Computed values

At the SevenNet-l3i5 (machine-learned potential) level, HfRhSi [No. 62] shows an E_form of -1.08 eV/atom.